Computed values

Task: estimate the r²SCAN result for the (001) surface of MgHf2O5 in Cmcm (10.4 Å film).
Answer: avg. NN distance r_NN 1.954 Å, extent of the slab's atomic coordinates along the surface normal 9.299 Å and minimum atomic pair distance r_min 1.831 Å

Task: estimate the PBE result for the (110) surface of TiNbGe4 in F222 (6.6 Å film).
Answer: avg. NN distance r_NN 2.560 Å, extent of the slab's atomic coordinates along the surface normal 6.263 Å and minimum atomic pair distance r_min 2.513 Å

Q: What does LDA give for monoclinic cobalt monogermanide(100) in C2/m, No. 12 (16.9 Å film)?
A: The avg. NN distance r_NN is 2.326 Å, the extent of the slab's atomic coordinates along the surface normal is 15.60 Å and the minimum atomic pair distance r_min is 2.251 Å.

Q: What does PBE give for HfTi2N3(10-10) in P-3m1, No. 164 (10.7 Å film)?
A: The avg. NN distance r_NN is 2.060 Å, the extent of the slab's atomic coordinates along the surface normal is 9.484 Å and the minimum atomic pair distance r_min is 1.961 Å.

Task: estimate the PBE result for SnSi2CGe2(100) in Imm2, No. 44 (3.8 Å film).
Answer: avg. NN distance r_NN 2.057 Å, extent of the slab's atomic coordinates along the surface normal 3.031 Å and minimum atomic pair distance r_min 1.814 Å

Task: estimate the PBEsol result for YScInN3(110) in I4mm, No. 107 (4.7 Å film).
Answer: avg. NN distance r_NN 2.206 Å, extent of the slab's atomic coordinates along the surface normal 2.429 Å and minimum atomic pair distance r_min 2.083 Å

Task: estimate the PBEsol result for the (010) surface of In2AlPSb2 in Cm (6.6 Å film).
Answer: avg. NN distance r_NN 2.529 Å, extent of the slab's atomic coordinates along the surface normal 5.090 Å and minimum atomic pair distance r_min 2.318 Å

Task: estimate the PBEsol result for GaVC2(11-20) in R3m, No. 160 (9.8 Å film).
Answer: avg. NN distance r_NN 1.883 Å, extent of the slab's atomic coordinates along the surface normal 8.367 Å and minimum atomic pair distance r_min 1.774 Å

Task: estimate the PBE result for NiAs-type nickel bismuthide(10-10) (7.2 Å film).
Answer: avg. NN distance r_NN 2.607 Å, extent of the slab's atomic coordinates along the surface normal 5.902 Å and minimum atomic pair distance r_min 2.514 Å

Q: What does PBEsol give for a (001) film of CuZr2 (about 11 Å thick, with Al for the outermost Zr)?
A: The avg. NN distance r_NN is 2.670 Å, the thickness between the outermost atoms is 8.263 Å and the separation between a replacement atom and the closest atom in the rest of the thin film is 2.522 Å.

Q: What does PBEsol give for orthorhombic CV2(010) (5.7 Å film)?
A: The avg. NN distance r_NN is 1.941 Å, the extent of the slab's atomic coordinates along the surface normal is 4.125 Å and the minimum atomic pair distance r_min is 1.910 Å.

Q: What does r²SCAN give for ordered Ge0.5Si0.5O2(010) in Cmmm, No. 65 (9.2 Å film)?
A: The avg. NN distance r_NN is 1.794 Å, the extent of the slab's atomic coordinates along the surface normal is 8.408 Å and the minimum atomic pair distance r_min is 1.695 Å.

Q: What does PBEsol give for the (100) surface of NbWSi4 in C2/m (12.0 Å film)?
A: The avg. NN distance r_NN is 2.566 Å, the extent of the slab's atomic coordinates along the surface normal is 10.38 Å and the minimum atomic pair distance r_min is 2.524 Å.

Q: What does PBE give for an isolated sheet of Pb4S3O?
A: The avg. NN distance r_NN is 2.615 Å, the thickness between the outermost atoms is 2.417 Å, the lattice parameter a is 6.876 Å, the mean bond length at the O site for 4-fold coordination is 2.510 Å and the mean bond length at the S site for 4-fold coordination is 2.791 Å.

Task: estimate the PBE+D3(BJ) result for an isolated sheet of PtTe in R-3m, No. 166 (3 layers).
Answer: avg. NN distance r_NN 2.607 Å, thickness between the outermost atoms 17.06 Å and average layer-to-layer distance 6.546 Å

Q: What does PBE+D3(BJ) give for an isolated sheet of ordered Sb2Se1.5Te1.5 in Pm, No. 6 (2 layers)?
A: The avg. NN distance r_NN is 2.771 Å, the thickness between the outermost atoms is 24.23 Å and the average layer-to-layer distance is 12.39 Å.